Simulation summary

CaAs (space group #194) by r²SCAN+rVV10 → 4s-projected electron count per As site in the occupied bands 1.8, centre of gravity of the occupied As 4s states with respect to the Fermi energy -10.02 eV, 4p-projected electron count per As site in the occupied bands 4.4, centre of gravity of the occupied As 4p states with respect to the Fermi energy -1.88 eV
MgGaF5 (space group P212121) by r²SCAN shifted to the HSE06 gap → zero-frequency electronic refractive index 1.43, ε_inf 2.04, refractive index at a wavelength of 589 nm 1.43, double refraction at long wavelengths 0.006, birefringence Δn at 589 nm 0.006, Abbe value 110